First-principles data

Crystal & Symmetry & System & Functional & Remark & Result \\
\hline
hydroxylated α-Al2O3(1-102), with 4.1 terminal OH and 4.1 bridging OH per nm² & - & ordered monolayer of the aminosilane C10H17NSi (O-H* + R-SiMe2(NMe2) → O-SiMe2R* + HNMe2, R = phenyl), 2.05 molecules per nm², 1 per cell & rev-vdW-DF2 & this kind of calculation missed its lab check; such changes were mostly too negative & work function shift relative to the uncoated surface, from the vacuum potential step in the absence of band bending 0.03 eV \\
otherwise H-covered GaN(0001) & - & reaction N2H4(g) + CH3* → N2H3* + CH4(g) (exchange with a surface group; the molecule's H atom bonds to the surface group's C atom, and the rest of the molecule stays on the surface) at a surface Ga atom, H on three top atoms in four, a neighbouring Ga bears H, 1.05 nm² cell & r2SCAN+rVV10 & - & Bader charge of reacting Ga (TS) 1.63 e; Bader charge of reacting C (TS) -0.52 e; Bader charge of reacting N (TS) -0.84 e; Bader charge of reacting H (TS) 0.41 e \\
(2×1) phase of H-capped Si(001) & - & reaction CH3(g) + H* → CH4(g) (abstraction by a radical) at a surface Ge atom next to Ge, lateral cell size 2.36 nm² & rev-vdW-DF2//r2SCAN+rVV10 & not checked against measurements & E(pre-reaction complex) − E(surface) − E(gas-phase reactant) -0.14 eV; reaction energy after byproduct desorption, relative to the separated reactants -1.62 eV; reaction energy ΔE$_r$ before product desorption, referenced to the separated reactants -1.75 eV; energy required to desorb the gaseous product 0.13 eV \\
amorphous Ga-Zn oxide (Ga:Zn = 5:1) & - & O atom (neighbours Ga at 1.81 Å (which has 4 O), Ga at 1.89 Å (5 O), Ga at 1.96 Å (5 O); 2.74 Å from the defect) at an O vacancy holding one H (charge +1; as H on metal; the missing O was bonded to 3 Ga; nearest metals Ga at 1.9 Å, Ga at 2.0 Å, Ga at 2.1 Å, Ga at 3.0 Å and Ga at 3.5 Å) & r2SCAN ΔSCF & not checked against measurements; a learned potential made the glass; without the cell's charged background, about 0.2 eV higher per unit of positive charge & ΔBE(O 1s) relative to the O mean in the defect-free film -0.28 eV \\
antipolar orthorhombic (Pbca) ZrO2 with Ga on 6.25% of the cation sites and compensating vacancies on 1.56% of the O sites & - & clamped to the polar phase's (111) plane at -1% biaxial strain, in its own lowest orientation, one quasi-random Zr30Ga2O63 cell & DFT-LDA & not checked against measurements & shortest edge length of the pseudo-cubic unit cell 4.959 Å; median of the three pseudocubic lattice parameters 5.015 Å; longest pseudocubic lattice parameter 5.171 Å \\
gas-phase protolysis NbCp(CO)4 + CH3OH → Nb(CH3O)(CO)4 + CpH & - & - & transition-state theory with Eckart tunneling on ωB97M-V//ωB97X-D3(BJ) & this method missed its lab check on rates & log10 k at 100 °C (high-pressure limit, k in cm³ molecule⁻¹ s⁻¹) -33.0; log10 k at 200 °C (high-pressure limit, k in cm³ molecule⁻¹ s⁻¹) -29.1; log10 k at 300 °C (high-pressure limit, k in cm³ molecule⁻¹ s⁻¹) -26.6; log10 k at 400 °C (high-pressure limit, k in cm³ molecule⁻¹ s⁻¹) -24.7 \\
BP & F$\bar{4}$3m & tensile axis ∥ [111], all other σ$_{ij}$ = 0 & DFT (PBEsol) & not checked against measurements & critical engineering strain ε$_c$ at peak tensile stress 16.4 % \\
amorphous Ga-Zn mixed oxide with a molar Ga-to-Zn ratio of 1:5 & - & Zn atom (bonded to 3 O; to 4 O without the defect; 1.86 Å from the defect) at an O vacancy (charge +2; the missing O was bonded to 4 Zn; nearest metals Zn at 1.6 Å, Zn at 1.9 Å, Zn at 2.2 Å, Zn at 2.5 Å and Zn at 3.1 Å) & r2SCAN meta-GGA & such values missed their lab check; a learned potential made the glass; includes a lasting rearrangement of the glass & nuclear quadrupole coupling constant C_Q of ⁶⁷Zn 44.8 MHz; η (EFG) 0.11 \\